Computed values

When a (010) slab of RbTbCdTe3 [Cmcm, No. 63] is calculated with r2SCAN+rVV10 (remark: 4f levels left out), the ionization energy is 3.37 eV.

We ran r2SCAN+rVV10 on a (001) slab of GeSbSe [Pnna, No. 52] and found that its ionization energy is 5.57 eV.

We ran r²SCAN on a (116) slab of Ga2AlAs3 [I-4m2, No. 119] and found that its ionization energy is 5.32 eV.

We ran r²SCAN on a (010) slab of SiS [Cmcm, No. 63] and found that its ionization energy is 5.12 eV.

We ran r2SCAN+rVV10 on a (100) slab of Mg2CdZn2Se5 [Cmc2_1, No. 36] and found that its ionization energy is 6.50 eV.

When a (100) slab of Na3Cd2Cl7 [Cmc2_1, No. 36] is calculated with r²SCAN, the ionization energy is 7.30 eV.

When the (110) surface of Zr3O3N2 [Cmcm] is calculated with r2SCAN+rVV10, the ionization energy is 5.58 eV.

We ran r2SCAN+U on the (011) surface of Fe2TiO5 [Cmcm] and found that its ionization energy is 6.32 eV.

When a (100) slab of SnIrTe [P2_1/c, No. 14] is calculated with r2SCAN+rVV10, the ionization energy is 5.09 eV.

When a (110) slab of Y3InSe6 [Cmc2_1, No. 36] is calculated with r2SCAN+rVV10, the ionization energy is 5.80 eV.

When a (11-20) slab of MgHgSeS [P3m1, No. 156] is calculated with r²SCAN, the ionization energy is 5.70 eV.

We ran r²SCAN on a (100) slab of CaAl2O4-II and found that its ionization energy is 5.02 eV.

We ran r²SCAN on the (001) surface of Cs2Li3GaO4 [Ibam] and found that its ionization energy is 2.33 eV.

We ran r²SCAN on a (01-12) slab of Mg3Se2S [P-3m1, No. 164] and found that its ionization energy is 5.36 eV.

We ran r²SCAN on a (011) slab of CaF2 [Pnma, No. 62] and found that its ionization energy is 8.36 eV. Experimentally, CaF2 (Fm-3m) has an ionisation energy of 11.96 eV (printed as work function, Fermi energy plus half the gap).

We ran r2SCAN+rVV10 on a (010) slab of SrMgF4 [Cmc2_1, No. 36] and found that its ionization energy is 8.49 eV.

We ran r2SCAN+rVV10 on a (10-11) slab of CaZn2F6 [P-31m, No. 162] and found that its ionization energy is 8.06 eV.

When a (01-12) slab of Ca3UO6 [R-3, No. 148] is calculated with r2SCAN+rVV10, the ionization energy is 4.62 eV.

We ran r²SCAN on a (110) slab of In2GeS [I-42d, No. 122] and found that its ionization energy is 5.00 eV.

When a (111) slab of Lu2O3 [Ia-3, No. 206] is calculated with r²SCAN, the ionization energy is 5.68 eV.

When a (0001) slab of Sb3Te2S [P-3m1, No. 164] is calculated with r2SCAN+rVV10, the ionization energy is 4.55 eV.

When a (010) slab of Tl2SiSe3 [P-1, No. 2] is calculated with r²SCAN, the ionization energy is 5.02 eV.

When the (51-2) surface of RbBi4Se7 [C2/m] is calculated with r2SCAN+rVV10, the ionization energy is 5.01 eV.

When a (010) slab of columbite-type MgNb2O6 is calculated with r²SCAN, the ionization energy is 7.78 eV.

When a (100) slab of RbIF4 [I4/mcm, No. 140] is calculated with r2SCAN+rVV10, the ionization energy is 6.68 eV.

We ran r²SCAN on a (100) slab of MgHfN2 [I4_1/amd, No. 141] and found that its ionization energy is 4.14 eV.

When a (100) slab of Zn2TaN3 [Cmc2_1, No. 36] is calculated with r²SCAN, the ionization energy is 5.75 eV.

When a (0001) slab of Ca5Ta4O15 [P-3c1, No. 165] is calculated with r²SCAN, the ionization energy is 5.65 eV.

We ran r²SCAN on a (0001) slab of Y6OsO12 [R-3, No. 148] and found that its ionization energy is 4.90 eV.

When the (010) surface of YInS3 [Cmc21] is calculated with r2SCAN+rVV10, the ionization energy is 6.91 eV.

When a (100) slab of Hg3BeSe4 [P-43m, No. 215] is calculated with r2SCAN+rVV10, the ionization energy is 5.50 eV.

When a (10-1) slab of BaC2 [C2/c, No. 15] is calculated with r²SCAN, the ionization energy is 4.43 eV.